Crystal & Symmetry & System & Method & Result \\
\hline
KRhS$_{2}$ & R-3m, No. 166 & - & PET-OMat-S (machine-learned potential) & lowest zone-centre optic mode frequency (negative when imaginary) -89.87 1/cm \\
GdNiAs & P6$_{3}$/mmc, No. 194 & - & DFT-r2SCAN & lowest zone-centre optic mode frequency (negative when imaginary) 86.48 1/cm \\
MgAgP & P4/nmm, No. 129 & - & DFT-r2SCAN & lowest zone-centre optic mode frequency (negative when imaginary) 51.17 1/cm \\
Gd$_{4}$Pd$_{3}$PtBi$_{4}$ & P-43m, No. 215 & - & PET-OMat-S (machine-learned potential) & lowest zone-centre optic mode frequency (negative when imaginary) 70.27 1/cm \\
C54 TiGe2 & Fddd & -1.5% uniaxial strain along [001], other dimensions held & DFT (LDA) & lowest zone-centre optic mode frequency (negative when imaginary) 94.12 1/cm \\
In3AsS2 & Immm & - & SevenNet-0 (machine-learned potential) & lowest zone-centre optic mode frequency (negative when imaginary) -65.74 1/cm \\
AgZn2AlO4 & I-42m & - & PET-OMat-S (machine-learned potential) & lowest zone-centre optic mode frequency (negative when imaginary) 69.25 1/cm \\
chalcopyrite MgSiP$_{2}$ & - & - & DFT-PBEsol & lowest zone-centre optic mode frequency (negative when imaginary) 114.7 1/cm \\
C$_{2}$FNO & P-1, No. 2 & - & rVV10 & lowest zone-centre optic mode frequency (negative when imaginary) 47.12 1/cm \\
Ag8CuNi & Cmmm & +1.5% biaxial strain in the (001) plane & DFT-PBEsol & lowest zone-centre optic mode frequency (negative when imaginary) 64.65 1/cm \\
Ca$_{2}$CdS$_{3}$ & Immm, No. 71 & - & r²SCAN+D3(BJ)-ATM & lowest zone-centre optic mode frequency (negative when imaginary) -108.3 1/cm \\
Cu$_{5}$Au & C2/m, No. 12 & constrained to the Cu$_{5}$In lattice & DFT-r2SCAN & lowest zone-centre optic mode frequency (negative when imaginary) 82.19 1/cm \\
AgTlGeCl$_{6}$ & P312, No. 149 & - & DFT-PBEsol & lowest zone-centre optic mode frequency (negative when imaginary) 11.66 1/cm \\
AgSn2 & Fm-3m & +1.6% biaxial strain in the (111) plane & vdW-DF & lowest zone-centre optic mode frequency (negative when imaginary) 66.21 1/cm \\
BeCdHg$_{2}$Te$_{4}$ & P-42m, No. 111 & - & DFT-PBEsol & lowest zone-centre optic mode frequency (negative when imaginary) 19.45 1/cm; lattice thermal conductivity at 300 K, averaged over x, y and z 1.706 W/(m K); phonon thermal conductivity κ$_{ph}$ in the plane normal to c at 300 K 1.803 W/(m K); average lattice thermal conductivity of the isotopically pure crystal at 300 K 1.716 W/(m K) \\
Pt$_{5}$ZnSe & P4/mmm, No. 123 & - & DFT-HSE06 & lowest zone-centre optic mode frequency (negative when imaginary) 67.32 1/cm \\
LiSrIrH6 & F-43m & - & SevenNet-l3i5 (machine-learned potential) & lowest zone-centre optic mode frequency (negative when imaginary) -95.78 1/cm \\
LuB2C2 & I4/mcm & - & DFT-PBEsol & lowest zone-centre optic mode frequency (negative when imaginary) 109.1 1/cm; phonon-limited in-plane resistivity ρ$_{ab}$ at 300 K 14.54 μΩ-cm; phonon-induced electrical resistivity in the c direction at 300 K 15.58 μΩ-cm; electron-phonon coupling constant λ 0.540; electron mean free path at 300 K 9.447 nm \\
Ni$_{2}$AgIn & P4/mmm, No. 123 & - & SevenNet-l3i5 (machine-learned potential) & lowest zone-centre optic mode frequency (negative when imaginary) 106.7 1/cm \\
LuCo$_{2}$Ge$_{2}$ & I4/mmm, No. 139 & -3% [001] uniaxial strain & HISS & lowest zone-centre optic mode frequency (negative when imaginary) 120.0 1/cm \\
Al2Tl2TeSe3 & P3m1 & - & DFT-HSE06 & lowest zone-centre optic mode frequency (negative when imaginary) 29.83 1/cm \\
Cd$_{2}$Pb$_{2}$SeS$_{3}$ & C2, No. 5 & constrained to the Cd$_{2}$Hg$_{2}$SeS$_{3}$ lattice & DFT-HSE06 & lowest zone-centre optic mode frequency (negative when imaginary) -50.78 1/cm \\
ScVO$_{4}$ & P2/c, No. 13 & - & PET-OMat-S (machine-learned potential) & lowest zone-centre optic mode frequency (negative when imaginary) 82.45 1/cm \\
CaZrGa & P4/nmm, No. 129 & - & DFT-PBEsol & lowest zone-centre optic mode frequency (negative when imaginary) 108.6 1/cm; phonon-limited in-plane resistivity ρ$_{ab}$ at 300 K 37.84 μΩ-cm; phonon-induced electrical resistivity in the c direction at 300 K 247.8 μΩ-cm; electron-phonon coupling constant λ 0.443; electron mean free path at 300 K 3.737 nm \\